Simulation summary

NaCl-type indium phosphide / DFT (PBEsol) / unit-cell edge length a: 5.451 Å / crystal density: 5.980 g cm⁻³ / mean nearest-neighbor separation: 2.725 Å / shortest interatomic distance: 2.725 Å [lab value: InP (cubic -43m, F-43m): density 4.787 g/cm³]
BaRh2 in Fd-3m, Rb(Ba) center, 1 out of 8 / DFT (r2SCAN) / unit-cell edge length a: 7.868 Å / mean dopant-site bond length (CN = 16): 3.325 Å / ΔV_atom/V_atom: 0.168 %
In2GaAlO6 in P-6m2 / DFT-LDA / unit-cell edge length a: 3.259 Å / unit-cell edge length c: 11.86 Å
ordered Ga0.875Al0.125As in Cm, Ge(As) center (site 6 of 6), with 12.5% germanium / DFT (PBE) / unit-cell edge length a: 14.08 Å / unit-cell parameter b: 8.154 Å / unit-cell edge length c: 7.096 Å / mean dopant-site bond length (CN = 4): 2.476 Å / ΔV_atom/V_atom: 0.421 %
Sn3GeSi8 in Cm / DFT (PBEsol) / unit-cell edge length a: 15.00 Å / unit-cell parameter b: 4.028 Å / unit-cell edge length c: 9.678 Å / crystal density: 3.859 g cm⁻³ / mean nearest-neighbor separation: 2.420 Å / ∠(a, c) of the conventional cell: 106.0 degrees
Co2Pd in P-3m1, Ga(Co) center, 5.56% gallium-substituted, -1% equibiaxial strain in (0001) ∥ cubic {111} / DFT (PBEsol) / unit-cell edge length a: 2.562 Å / unit-cell edge length c: 6.263 Å / mean dopant-site bond length (CN = 12): 2.582 Å / ΔV_atom/V_atom: 0.282 %
Nb2C in P-3m1, N substituting for C, under -1% of biaxial strain in the (0001) plane, 25% N / DFT (PBEsol) / unit-cell edge length a: 3.079 Å / unit-cell edge length c: 4.946 Å / mean dopant-site bond length (CN = 6): 2.163 Å / ΔV_atom/V_atom: -0.626 %
TiTaO4 in I41md, Pb substituting for Ti, 1 in 6 / DFT (PBE) / unit-cell edge length a: 6.799 Å / unit-cell edge length c: 6.218 Å / mean dopant-site bond length (CN = 6): 2.369 Å / ΔV_atom/V_atom: 4.323 %